Simulation summary

1. SrCoPdGa [Pmm2], 1:1 superlattice: MACE-MPA-0 (machine-learned potential) energy of formation -0.36 eV per atom
2. LaCuHgAu [C2/m], 2:2 superlattice: r2SCAN+SOC (remark: doubtful: it includes the strain energy of another functional's geometry) energy of formation -0.48 eV per atom
3. Ni$_{3}$HgAl$_{2}$ [P4/mmm]: SevenNet-0 (machine-learned potential) energy of formation -0.43 eV per atom
4. CuAgSc$_{2}$S$_{4}$ [I$\bar{4}$], 1:1 superlattice: LDA (remark: doubtful: it includes the strain energy of another functional's geometry) energy of formation -1.29 eV per atom
5. Co$_{2}$CuAl$_{2}$ [I4mm]: rev-vdW-DF2 (remark: doubtful: it includes the strain energy of another functional's geometry) energy of formation -0.38 eV per atom
6. Cs$_{2}$PdSb$_{2}$ [Cmcm]: PBEsol energy of formation -0.50 eV per atom
7. SrMg$_{2}$Au [Cmcm]: PET-MAD-S 1.6 (machine-learned potential) energy of formation -0.51 eV per atom
8. NbS$_{2}$H [R3m]: SCAN+rVV10 energy of formation -1.03 eV per atom
9. ZrVTe$_{4}$ [P$\bar{3}$m1], 1:1 superlattice: rev-vdW-DF2 energy of formation -0.58 eV per atom
10. NiPtAuZn [P4/mmm], 1:1 superlattice: rSCAN (remark: doubtful: it includes the strain energy of another functional's geometry) energy of formation -0.24 eV per atom
11. HfPdRuCu [P4/mmm], 2 + 2 superlattice: PBEsol energy of formation -0.45 eV per atom
12. L10 NiFe [P4/mmm]: r2SCAN-L (remark: doubtful: it includes the strain energy of another functional's geometry) energy of formation -0.06 eV per atom
13. AlGaS$_{2}$Te [Imm2], 1:1 superlattice: r2SCAN+rVV10 energy of formation -0.89 eV per atom
14. CaLaTeSe [P4mm], 4:4 superlattice: r2SCAN energy of formation -2.01 eV per atom
15. Zn2InGaP2O2 [Pm], 2 + 2 superlattice: HSE06 (remark: doubtful: it includes the strain energy of another functional's geometry) energy of formation -0.78 eV per atom
16. Ti$_{2}$In [Cmcm]: HSE06 (remark: doubtful: it includes the strain energy of another functional's geometry) energy of formation -0.17 eV per atom